First-principles data

CaRh3O4 (Pm-3n)
functional: r2SCAN
bulk modulus: 213 GPa

Ni2MgF6 (No. 162)
functional: r2SCAN+U
magnitude of e²qQ/h at the Ni site: 0.694 MHz
highest pure quadrupole resonance frequency of nickel: 0.347 MHz
electric field gradient Vzz at F: -8.25 ×10²¹ V/m²
ηQ(F): 0.34

RuTbAsO (No. 129)
functional: r2SCAN
As 4p orbital occupancy per atom: 3.5
occupied As 4p band centre relative to EF: -4.04 eV
O 2p orbital occupancy per atom: 4.9
occupied O 2p band centre relative to EF: -4.47 eV

C7H5Cl2NO (No. 9)
functional: r2SCAN+rVV10
shear modulus: 5.9 GPa
elastic modulus: 15.4 GPa
Poisson's coefficient ν: 0.30
volumetric mass density: 1.66 g/cm³
bulk modulus: 11.5 GPa
universal anisotropy index A^U: 2.5

MgCuF5 (No. 14)
functional: HSE06
calculated smallest direct gap: 3.72 eV

La6CN2F3 (No. 12)
functional: r2SCAN
bare Drude plasma energy: 3.49 eV
lowest bare plasma energy over all polarisations: 2.32 eV
lowest plasmon frequency: 11.61 eV
localized surface plasmon resonance quality factor −ε1/ε2 at 633 nm: 0.72
solar absorptance of an opaque sample: 45 %
daylight transmittance of a 10 nm film: 69 %

Ni5Lu (No. 191)
functional: r2SCAN
average partial charge on lutetium by Bader partitioning: 1.70 e
average partial charge on nickel by Bader partitioning: -0.34 e

Pt2PdFe (No. 160)
functional: r2SCAN
DOS at the Fermi level: 0.78 per eV per atom